Calculated properties

crystal, space group, functional, result
C14H13Ag2NO5P2, P-1, r2SCAN+rVV10, field gradient Vzz (N) -5.69 ×10²¹ V/m²; field gradient's asymmetry (N) 0.03; quadrupole coupling size (N) 2.81 MHz; highest NQR line (N) 2.13 MHz
Pd13As2, P-1, r2SCAN, field gradient Vzz (As) -4.30 ×10²¹ V/m²; field gradient's asymmetry (As) 0.46; quadrupole coupling size (As) 32.3 MHz; highest NQR line (As) 16.7 MHz